Computed values

GGA-PBEsol predicts that Co5Ni2SiGe3 (P-6m2) (at 12 GPa) has a density of states within about 0.4 eV of the Fermi energy of 0.835 states/eV per atom, a spin polarisation near the Fermi level of -21.13 % and a maximum site-projected spin moment of 0.696 Bohr magnetons.
GGA-PBEsol gives ζ-Fe2N-type W₂C a density of states within about 0.4 eV of the Fermi energy of 0.478 states/eV per atom and a total-energy difference E − E_P3̄1m of -16.52 meV per atom.
LDA (VWN) predicts that Al₂Cu₉Ni (No. 164) (P = 2.5 GPa) has a density of states within about 0.4 eV of the Fermi energy of 0.367 states/eV per atom.
r²SCAN gives Al₁₀MoNb (No. 149) (remark: doubtful) a density of states within about 0.4 eV of the Fermi energy of 0.299 states/eV per atom.
AM05 gives CrZrHfN₃ (No. 156) a density of states within about 0.4 eV of the Fermi energy of 0.321 states/eV per atom and a maximum site-projected spin moment of 2.077 Bohr magnetons.
WC predicts that MoHfGe₂ (No. 59) (fixed HfTiGe₂ cell) has a density of states within about 0.4 eV of the Fermi energy of 0.643 states/eV per atom.
GGA-PBE gives ordered Hf₀.₃₇₅Ti₀.₆₂₅Si (No. 6) a density of states within about 0.4 eV of the Fermi energy of 0.391 states/eV per atom.
GGA-PBE gives ScBN2 (P-3m1) a density of states within about 0.4 eV of the Fermi energy of 0.281 states/eV per atom.
GGA-PBEsol predicts that Ti₃B₂Si (No. 194) ((0001) plane strained biaxially by +1.6%) has a density of states within about 0.4 eV of the Fermi energy of 0.596 states/eV per atom, an E_strain of 4.858 meV per atom and a mean in-plane normal stress in the tension-positive convention of 3.489 GPa.
r²SCAN predicts that Co₆ZrGe₃Si₃ (No. 187) (uniaxial [11̄00] strain of +0.8%) has a density of states within about 0.4 eV of the Fermi energy of 0.564 states/eV per atom, an E_strain of 0.697 meV per atom and a uniaxial stress (+ tensile, − compressive) of 2.353 GPa.
DFT-LDA predicts that VTa₃S₁₀ (No. 6) has a density of states within about 0.4 eV of the Fermi energy of 0.397 states/eV per atom.
GGA-PBE gives CrN (No. 139) (remark: doubtful) a density of states within about 0.4 eV of the Fermi energy of 0.552 states/eV per atom.